Q: What does SCAN give for Sr$_2$CdNBi (P4/mmm, No. 123)?
A: The mean density of states in a window of roughly ±0.4 eV centred on E$_F$ is 0.188 states/eV per atom.